hexagonal Sc4As3Te (P6_3/mmc, hexagonal), Pb_As (site 1 of 2), substituted fraction x = 1/18 | DFT (r2SCAN) | density of states N(E) averaged over approximately EF ± 0.4 eV 0.291 states/eV per atom
orthorhombic MgAgO2 (Cmmm, orthorhombic) | DFT-PBEsol | density of states N(E) averaged over approximately EF ± 0.4 eV 0.271 states/eV per atom | G_VRH 49.20 GPa | Hill-averaged Young's modulus 131.7 GPa | Hill-averaged Poisson ratio 0.338 | isotropic aggregate VP 5.880 km/s | transverse wave speed cT in a polycrystalline solid 2.910 km/s
monoclinic Zr5Ga2C3 (C2/m, monoclinic) | DFT (r2SCAN) | density of states N(E) averaged over approximately EF ± 0.4 eV 0.295 states/eV per atom
rhombohedral Ba2Pd6SnP (R-3m, rhombohedral) | hybrid DFT (HSE06) (remark: doubtful: the average over energy may be far from the value at the Fermi level itself, and can even change the other way) | density of states N(E) averaged over approximately EF ± 0.4 eV 0.313 states/eV per atom
tetragonal Zr2Ti2CuAg (P4mm, tetragonal) | MS-B86bl | density of states N(E) averaged over approximately EF ± 0.4 eV 0.883 states/eV per atom | alloy formation enthalpy from the P4/nmm parent compounds ZrTiAg and ZrTiCu 7.652 meV atom⁻¹
YAg2Al2 (Cmme), In substituting for Al (5-fold site), 1 in 12 | AM05 | density of states N(E) averaged over approximately EF ± 0.4 eV 0.512 states/eV per atom
trigonal Ta4WC2N3 (P3m1, trigonal), neutral V_Ta (site 2 of 4), 40 atoms per supercell | DFT-PBEsol | density of states N(E) averaged over approximately EF ± 0.4 eV 0.243 states/eV per atom
Hf8C4N (R-3m) | r²SCAN+D3(BJ)-ATM | density of states N(E) averaged over approximately EF ± 0.4 eV 0.338 states/eV per atom
monoclinic Sn2Ge5Si (Pm, monoclinic), As_Sn (next to 2 Ge and 2 Si), dopant: As, 25% | DFT (LDA) | density of states N(E) averaged over approximately EF ± 0.4 eV 0.207 states/eV per atom
Ba4PbSn3O12 (Im-3m), Al substituting for Sn, 1 in 6 | DFT-PBEsol | density of states N(E) averaged over approximately EF ± 0.4 eV 0.464 states/eV per atom
MgInBi (Pnma), neutral Bi-on-In antisite, 24-atom cell | DFT-PBEsol | density of states N(E) averaged over approximately EF ± 0.4 eV 0.335 states/eV per atom
orthorhombic Nb2IrPdSi2 (Pmc2_1, orthorhombic) | DFT (r2SCAN) | density of states N(E) averaged over approximately EF ± 0.4 eV 0.466 states/eV per atom